First-principles data

crystal, case, functional, remark, result
"m-HfO2 (110) slab in vacuum (P21/c, 8 cation layers)", "-3% in-plane biaxial strain, unpassivated", one-shot HSE06 on r²SCAN+rVV10 orbitals and geometries, not checked against measurements; the k-mesh can miss a band edge, average bulk-based EA of the two surfaces 0.98 eV
β-phase Ga2O3(-201) with an amorphous Al2O3 overlayer, Al atom (bonded to 4 O at 1.77 to 1.85 Å; 3.9 Å into the amorphous Al2O3 from the interface) in a stack, HSE06 ΔSCF, atoms' shifts narrowly missed their lab check; one small model of the interface; the glass has partly ordered; the frozen core made Al's shifts 12% off in test molecules, E_B − ⟨E_B⟩ for Al 2p (average taken inside the amorphous Al2O3) 0.25 eV
"Ag adatom on a free-standing 1H-MoS2 monolayer with a single top-side S vacancy, biaxially stretched by 4%", -, RPBE on r²SCAN+rVV10 geometries, "not checked against measurements; from below, a trap on the path costs more to leave", "crossing barrier from the upper face to the lower face, with the landed adatom as initial state 4.19 eV; E_a for penetration of the sheet from below, from the landing site 2.87 eV"
amorphous ternary oxide containing indium and zinc in a mole ratio of 2 to 1, "96 O atoms, pristine structure from quench run 2", r2SCAN, not checked against measurements; a learned potential made the glass, "mean O 1s core-level binding-energy shift in the initial-state approximation for the 9 sites coordinated by 2 In and 1 Zn, referenced to the mean of all O sites -0.35 eV; mean O 1s core-level binding-energy shift in the initial-state approximation for the 16 sites coordinated by 2 In and 2 Zn, referenced to the mean of all O sites 0.06 eV; mean O 1s core-level binding-energy shift in the initial-state approximation for the 8 sites bonded to 3 In, with respect to the mean of all O sites -0.21 eV; mean O 1s core-level binding-energy shift in the initial-state approximation for the 31 sites coordinated by 3 In and 1 Zn, referenced to the mean of all O sites 0.14 eV; mean O 1s core-level binding-energy shift in the initial-state approximation for the 21 sites bonded to 4 In, with respect to the mean of all O sites 0.06 eV; mean O 1s core-level binding-energy shift in the initial-state approximation for the 3 sites coordinated by 1 In and 2 Zn, referenced to the mean of all O sites -0.57 eV"
amorphous indium gallium zinc oxide with an atomic ratio of In:Ga:Zn = 5:1:6, "O atom (bonded to 4 In; 3.67 Å from the defect) at interstitial H (charge +1; as a hydroxyl; nearest metals Zn at 2.6 Å, Zn at 2.6 Å, In at 2.6 Å, Zn at 2.8 Å and Zn at 2.8 Å)", HSE06 on r²SCAN geometries, such values missed their lab check; a learned potential made the glass; includes a lasting rearrangement of the glass, ¹⁷O QCC (C_Q) -2.46 MHz
"(Li, B)-codoped w-ZnO with Li on 16.7% and B on 16.7% of cation sites", "zero external stress, random alloy modelled by one Zn32Li8B8O48 SQS", PBEsol, the same calculation in r2SCAN+rVV10 missed its lab check, "ion-clamped dielectric constant perpendicular to c 4.02; extraordinary component of the high-frequency dielectric tensor, E ∥ c 4.14"
clean vicinal Si(001)-2×1 with rebonded SB steps, "reaction GeH4(g) → GeH3* + H* (dissociative adsorption) at two neighbouring rebonded atoms at a step's foot (bare Si and bare Si), A = 4.73 nm² per surface cell", transition-state theory on HSE06-D3(BJ)//r²SCAN+rVV10, "r2SCAN+rVV10 missed its lab check on barriers; other bonds change too; the steps were kept buckled, though a level form with spins is lower in some methods", "log10[k(400 °C)/s⁻¹], starting from the adsorbed state 9.9; log10[k(600 °C)/s⁻¹], starting from the adsorbed state 10.4; log10[k(800 °C)/s⁻¹], starting from the adsorbed state 10.7; log10[k(1000 °C)/s⁻¹], starting from the adsorbed state 10.9"
dissociation of CH2CHC* into CHCHC* and H* on Si-terminated hexagonal MoSi2(10-11), -, r²SCAN+rVV10//rev-vdW-DF2, the same calculation in rev-vdW-DF2 missed its lab check, forward activation barrier from the adsorbed reactant 0.65 eV